First-principles data

| crystal | space group | system | method | total magnetic moment per atom [μ_B/atom] | experiment |
|---|---|---|---|---|---|
| PbRuO₃ | Pm3̄m | P = 10 GPa | HSE06 | 0.4 | - |
| rutile iron difluoride | P4₂/mnm | ε_[100] = -1%, uniaxial | GGA-PBE | 0.0 | FeF2 (amorphous): saturation moment per atom = 1.3 μB (film, approximate; saturated at high field, below 21 K, magnetization) |
| Co₁₅Al₄ | P4/mmm | ε_biax = -1% in the (001) plane | GGA-PBEsol | 1.1 | - |
| copper(II) gallate | Fd3̄m | lattice parameters set to MnGa₂O₄ values | GGA-PBEsol | 0.0 | - |
| K2MgFeF6 | C2/m | - | RPBE | 0.4 | - |
| half-Heusler ErNiSb | - | - | LDA | 0.9 | - |
| Li₄V₅O₁₂ | P3̄ | - | r²SCAN | 0.2 | - |
| Ta₂Ni₃Ga | P6₃/mmc | - | GGA-PBE | 0.0 | - |